crystal, space group, case, theory, ionization energy [eV]
La2O(CN2)2, "C2/c, monoclinic", "(110) slab, N termination above C, from the bulk band edges", r²SCAN, 5.94